Re1 S3 Se1 W1 (P3m1)
functional: PBE+D3(BJ)
formation energy per atom: -0.57 eV/atom

O2 Sn1 Sr1 (P4mm)
functional: rev-vdW-DF2
formation energy per atom: -2.12 eV/atom